polar orthorhombic HfO2 [Pca21], La substitutional on Hf paired with the H interstitial, charge +1, spin 1/2, about C1 symmetry; HSE06 (remark: a lower, rearranged state exists; the electron may be partly the host's own); net spin on all the H atoms 0.00 electrons; net spin on all the Hf atoms -0.02 electrons; net spin on all the La atoms 0.03 electrons; net spin on all the O atoms 0.99 electrons
cubic Y2O3 [Ia-3], interstitial H next to interstitial O, charge 0, spin 1/2, about C1 symmetry; r2SCAN on HSE06 geometries (remark: this charge is never the stable one); net spin on all the H atoms 0.00 electrons; net spin on all the O atoms 1.01 electrons; net spin on all the Y atoms -0.01 electrons